Simulation summary

| compound | symmetry | theory | result |
|---|---|---|---|
| (NH$_{4}$)$_{2}$CdNi(SCN)$_{6}$ | P2$_{1}$/c, #14 | r²SCAN+rVV10 | volume magnetization μ$_{0M}$ 0.053 T |
| Na$_{2}$TlNpBr$_{6}$ | R3, #146 | r²SCAN+U | volume magnetization μ$_{0M}$ 0.14 T |
| Mn$_{2}$Se$_{3}$ | R$\bar{3}$m, #166 | r²SCAN+rVV10 | volume magnetization μ$_{0M}$ 0.90 T; Fermi-level spin polarization 100 % |
| Fe$_{12}$SiB$_{5}$ | Immm, #71 | DFT-r2SCAN | volume magnetization μ$_{0M}$ 1.82 T; Fermi-level spin polarization -44 % |
| Rb$_{2}$Li$_{2}$RhO$_{4}$ | C2/m, #12 | DFT-r2SCAN | volume magnetization μ$_{0M}$ 0.10 T |
| CoRuSe$_{4}$ | P2$_{1}$/c, #14 | DFT-r2SCAN | volume magnetization μ$_{0M}$ 0.11 T; Fermi-level spin polarization 97 % |
| K$_{2}$Mg$_{3}$AcF$_{12}$ | R$\bar{3}$m, #166 | DFT-r2SCAN | volume magnetization μ$_{0M}$ 0.045 T; Fermi-level spin polarization -100 % |
| ReOBr4 | I4/m | r²SCAN+rVV10 | volume magnetization μ$_{0M}$ 0.076 T; Fermi-level spin polarization 100 % |
| MnFeSi2 | P21 | DFT-r2SCAN | volume magnetization μ$_{0M}$ 0.81 T; Fermi-level spin polarization -68 % |
| TiMnCo$_{2}$ | P4/mmm, #123 | DFT-r2SCAN | volume magnetization μ$_{0M}$ 1.16 T; Fermi-level spin polarization 61 % |
| Ba$_{2}$CaBiO$_{6}$ | R$\bar{3}$, #148 | DFT-r2SCAN | volume magnetization μ$_{0M}$ 0.072 T; Fermi-level spin polarization -100 % |
| FeCoGa | P$\bar{3}$m1, #164 | DFT-r2SCAN | volume magnetization μ$_{0M}$ 1.27 T; Fermi-level spin polarization -21 % |
| HfVRhAl | F$\bar{4}$3m, #216 | DFT-r2SCAN | volume magnetization μ$_{0M}$ 0.55 T |
| RbKReF$_{6}$ | P$\bar{3}$1c, #163 | DFT-r2SCAN | volume magnetization μ$_{0M}$ 0.22 T |
| HfMn4Al8 | I4/mmm | DFT-r2SCAN | volume magnetization μ$_{0M}$ 0.58 T; Fermi-level spin polarization -43 % |
| PbVF$_{5}$ | I4/m, #87 | r²SCAN+U | volume magnetization μ$_{0M}$ 0.058 T |
| Fe$_{4}$Ni$_{5}$Rh$_{4}$ | I4/m, #87 | DFT-r2SCAN | volume magnetization μ$_{0M}$ 1.44 T; Fermi-level spin polarization -24 % |
| Sc12FeIn3 | Cmmm | DFT-r2SCAN | volume magnetization μ$_{0M}$ 0.15 T; Fermi-level spin polarization 48 % |
| Tl2PaI2Cl4 | C2/m | r²SCAN+rVV10 | volume magnetization μ$_{0M}$ 0.036 T |
| Li$_{2}$CrTc$_{3}$O$_{8}$ | R3m, #160 | r²SCAN+U | volume magnetization μ$_{0M}$ 0.41 T |
| Ba2BiZnO6 | Fm-3m | DFT-r2SCAN | volume magnetization μ$_{0M}$ 0.079 T; Fermi-level spin polarization -78 % |
| Ca$_{2}$CuRuO$_{6}$ | P2$_{1}$/c, #14 | r²SCAN+U | volume magnetization μ$_{0M}$ 0.10 T |
| B2 TaRu | Pm$\bar{3}$m, #221 | DFT-r2SCAN | volume magnetization μ$_{0M}$ 0.20 T; Fermi-level spin polarization 59 % |
| LaHf$_{2}$Ni$_{9}$ | R$\bar{3}$m, #166 | DFT-r2SCAN | volume magnetization μ$_{0M}$ 0.034 T; Fermi-level spin polarization -41 % |